Simulation summary

compound	system	theory	remark	forward-switching intrinsic Ec, from the steepest gradient of the energy–polarization path [MV/cm]	backward intrinsic coercive field (maximum-slope estimate from the switching path) [MV/cm]
wurtzite-structure GaN with 16.7% of its cation sites occupied by B	(0001) film at -2% biaxial strain, one quasi-random Ga40B8N48 cell, uniform polarization reversal through the layered hexagonal structure	r²SCAN+rVV10	this method missed its lab check; real films switch at far lower fields	45.1	42.8
wurtzite AlN with Mg on 8.33% of the cation sites and Ti on 8.33% of the cation sites	stress-free, one quasi-random Al40Mg4Ti4N48 cell, uniform polarization reversal through the layered hexagonal structure	DFT-LDA	the same calculation in r2SCAN+rVV10 missed its lab check; real films switch at far lower fields	18.2	17.1
polar orthorhombic (Pca21) ZrO2 with Ta on 12.5% of the cation sites and N on 6.25% of the anion sites	stress-free, one quasi-random Zr28Ta4O60N4 cell, uniform polarization reversal with the polar and spacer layers swapping roles	r²SCAN+rVV10	this method missed its lab check; another path to the same state is lower; real films switch at far lower fields	13.0	8.6
polar orthorhombic HfO₂ (space group 29) with cation-site Mg at 3.12% and compensating O vacancies on 1.56% of the O sublattice	(111) film at +2% biaxial strain, one quasi-random Hf31MgO63 cell, uniform polarization reversal with oxygen crossing the cation planes, through Pbcm	GGA-PBEsol	the same calculation in r2SCAN+rVV10 missed its lab check; real films switch at far lower fields	19.2	18.1
wurtzite Al0.67Sc0.33N with La on 8.33% of the cation sites	(0001) film at +2% biaxial strain, one quasi-random Al28Sc16La4N48 cell, uniform polarization reversal through the layered hexagonal structure	DFT-LDA	the same calculation in r2SCAN+rVV10 missed its lab check; real films switch at far lower fields	16.8	17.2
wurtzite-structure GaN with 20.8% of its cation sites occupied by Sc	stress-free, one quasi-random Ga38Sc10N48 cell, uniform polarization reversal through the layered hexagonal structure	DFT-LDA	the same calculation in r2SCAN+rVV10 missed its lab check; real films switch at far lower fields	27.7	27.8
wurtzite-structure Al₀.₆₇Sc₀.₃₃N with 4.17% of its cation sites occupied by In	stress-free, one quasi-random Al30Sc16In2N48 cell, uniform polarization reversal through the layered hexagonal structure	DFT-LDA	the same calculation in r2SCAN+rVV10 missed its lab check; real films switch at far lower fields	9.2	9.6
Ge-doped polar orthorhombic ZrO₂ (Pca2₁) with Ge on 6.25% of cation sites	(111) film at -1% biaxial strain, one quasi-random Zr30Ge2O64 cell, uniform polarization reversal with oxygen crossing the cation planes, through Pbcm	r²SCAN+rVV10	this method missed its lab check; real films switch at far lower fields	15.9	16.3